Calculated properties

The (110) surface of tetragonal B2CS (I-42d, #122) (thickness t = 10.2 Å) was studied in MACE-MPA-0+D3(BJ) (machine-learned potential), where its surface energy σ equals 1.09 J m⁻².

Within hybrid DFT (HSE06), the (11-20) surface of rhombohedral RhAl3S6 (R-3, #148) (thickness t = 9.0 Å) is found to have a surface energy σ of 0.67 J m⁻².

The (11-20) surface of trigonal Ir2Co3Ag (P3m1, #156) (thickness t = 8.0 Å) was studied in hybrid DFT (HSE06) (remark: doubtful: it includes the strain energy of another functional's geometry), where its surface energy σ equals 1.87 J m⁻².

The (11-20) surface of rhombohedral FrKCl2 (R-3m, #166) (thickness t = 7.0 Å) was studied in DFT (r2SCAN), where its surface energy σ equals 0.23 J m⁻².

Within DFT (PBEsol), the (100) surface of CaCu9Cd2 (P4/mbm) (8.3 Å film) is found to have a surface energy σ of 1.50 J m⁻².

The (110) surface of tetragonal Mn2CoAl (P4mm, #99) (thickness t = 4.0 Å) was studied in DFT (r2SCAN), where its surface energy σ equals 1.71 J m⁻².

Within BEEF-vdW, the (001) surface of tetragonal BaPt4Al4 (I4/m, #87) (thickness t = 9.2 Å) (remark: doubtful: it includes the strain energy of another functional's geometry) is found to have a surface energy σ of 1.06 J m⁻².

Within DFT (PBEsol), the (110) surface of monoclinic LaZnAl (C2/m, #12) (thickness t = 7.9 Å) is found to have a surface energy σ of 1.43 J m⁻².

Within DFT (PBEsol), the (010) surface of orthorhombic Sc2Te3 (Immm, #71) (thickness t = 8.7 Å) is found to have a surface energy σ of 0.36 J m⁻².

Within DFT (PBEsol), the (10-10) surface of hexagonal In3Ga4Ge2 (P-62m, #189) (thickness t = 18.8 Å) is found to have a surface energy σ of 0.57 J m⁻².

Within DFT (r2SCAN), the (110) surface of tetragonal ordered Hf0.5Zr2.5In2 (P4/mmm, #123) (thickness t = 8.8 Å) is found to have a surface energy σ of 1.46 J m⁻².

Within hybrid DFT (HSE06), the (11-20) surface of rhombohedral ordered In0.2Ga0.8P0.8As0.2 (R3m, #160) (thickness t = 7.9 Å) is found to have a surface energy σ of 0.72 J m⁻².

Within DFT (PBEsol), the (11-20) surface of hexagonal Y2SnC (P63/mmc, #194) (thickness t = 7.2 Å) is found to have a surface energy σ of 1.18 J m⁻².

The (10-11) surface of Ba2N (R-3m) (6.7 Å film) was studied in PET-MAD-S 1.6 (machine-learned potential), where its surface energy σ equals 0.28 J m⁻².

Within DFT-LDA, the (001) surface of AgBS2 (C2/c) (11.6 Å film) (remark: doubtful: it includes the strain energy of another functional's geometry) is found to have a surface energy σ of 0.52 J m⁻².

The (101) surface of tetragonal Au3AgCu2 (P4/mmm, #123) (thickness t = 10.9 Å) was studied in r2SCAN+SOC (remark: doubtful: it includes the strain energy of another functional's geometry), where its surface energy σ equals 1.24 J m⁻².

Within r2SCAN+D3(BJ), the (11-20) surface of hexagonal ScInAl (P-6m2, #187) (thickness t = 13.9 Å) is found to have a surface energy σ of 1.17 J m⁻².

Within DFT (r2SCAN), the (010) surface of monoclinic K5H3F2 (C2/m, #12) (thickness t = 7.7 Å) is found to have a surface energy σ of 0.37 J m⁻².

The (010) surface of monoclinic Zr6C5O (C2/m, #12) (thickness t = 4.9 Å) was studied in DFT-LDA (remark: doubtful: it includes the strain energy of another functional's geometry), where its surface energy σ equals 4.15 J m⁻².

Within hybrid DFT (HSE06), the (10-10) surface of hexagonal ScAuIn (P63/mmc, #194) (thickness t = 16.5 Å) (remark: doubtful: it includes the strain energy of another functional's geometry) is found to have a surface energy σ of 1.33 J m⁻².

The (100) surface of tetragonal ordered Hf0.5Zr0.5TaSi (I4mm, #107) (thickness t = 5.7 Å) was studied in PET-OMat-S (machine-learned potential), where its surface energy σ equals 2.29 J m⁻².

The (100) surface of Ga8Al3 (C2/m) (4.3 Å film) was studied in hybrid DFT (HSE06) (remark: doubtful: it includes the strain energy of another functional's geometry), where its surface energy σ equals 0.68 J m⁻².

Within PET-OMat-S (machine-learned potential), the (311) surface of fluorite-type AuAl2 (thickness t = 16.3 Å) is found to have a surface energy σ of 1.29 J m⁻².

The (010) surface of monoclinic Ru3Co2Ni2 (Cm, #8) (thickness t = 5.1 Å) was studied in HISS (remark: doubtful: it includes the strain energy of another functional's geometry), where its surface energy σ equals 2.12 J m⁻².

The (11-20) surface of trigonal LaLuO3 (P3m1, #156) (thickness t = 3.7 Å) was studied in MACE-MPA-0+D3(BJ) (machine-learned potential), where its surface energy σ equals 1.31 J m⁻².

Within DFT-LDA, the (100) surface of tetragonal PdCo2Ge2 (P4/mbm, #127) (thickness t = 6.8 Å) (remark: doubtful: it includes the strain energy of another functional's geometry) is found to have a surface energy σ of 2.47 J m⁻².

The (10-10) surface of hexagonal Ba2Au6Ge3 (P-62m, #189) (thickness t = 13.6 Å) was studied in hybrid DFT (HSE06) (remark: doubtful: it includes the strain energy of another functional's geometry), where its surface energy σ equals 0.46 J m⁻².

The (11-20) surface of InScO3 (R3m) (6.8 Å film) was studied in DFT (r2SCAN), where its surface energy σ equals 1.07 J m⁻².

Within HISS, the (11-20) surface of rhombohedral ordered Ga0.6Al0.4P0.8Sb0.2 (R3m, #160) (thickness t = 5.9 Å) (remark: doubtful: it includes the strain energy of another functional's geometry) is found to have a surface energy σ of 0.89 J m⁻².

Within DFT (PBEsol), the (110) surface of tetragonal Ti5Rh4Pt (P4/mmm, #123) (thickness t = 8.2 Å) is found to have a surface energy σ of 2.22 J m⁻².

Within DFT (PBEsol), the (11-20) surface of rhombohedral Ga4BP5 (R3m, #160) (thickness t = 7.4 Å) is found to have a surface energy σ of 0.73 J m⁻².

Within r2SCAN+SOC, the (100) surface of Mg2HfGa5 (I4/mmm) (10.0 Å film) (remark: doubtful: it includes the strain energy of another functional's geometry) is found to have a surface energy σ of 0.97 J m⁻².